Calculated properties

formula  symmetry  method  result
Zr₂TeI₂(0001) slab  R3m, rhombohedral  r2SCAN+rVV10  surface energy 0.15 J/m2
LaMg₂PN₄  I4̄2m, tetragonal  HSE06 hybrid DFT  magnetic moment 0.00 μB/atom